1. free-standing HfO2 slab (parent phase: antipolar orthorhombic Pbca, orientation: (010), cation layers: 6), indexed in a 10.0 × 5.2 × 5.0 Å basis, double-sided H2O adsorption, 2 per side per 50 Å² cell: r2SCAN+rVV10 (remark: not checked against measurements) surface stress along the 5.04 Å cell edge (tensile positive) -0.11 N/m, surface stress ⊥ 5.04 Å cell edge (+ tensile, − compressive) -1.15 N/m, absolute in-plane shear surface stress parallel to the 5.04 Å cell edge 0.00 N/m
2. a free-standing (101) film of 4 cation layers cut from polar orthorhombic (Pca21) Hf0.5Zr0.5O2, polar axis c, Hf and Zr in alternate planes, with 1 × (OH⁻ added on the positive face and H⁺ added on the negative face) per 37 Å² cell: r2SCAN+rVV10 (remark: not checked against measurements) surface stress along the 5.04 Å cell edge (tensile positive) 0.10 N/m, surface stress ⊥ 5.04 Å cell edge (+ tensile, − compressive) 3.08 N/m, absolute in-plane shear surface stress parallel to the 5.04 Å cell edge 0.94 N/m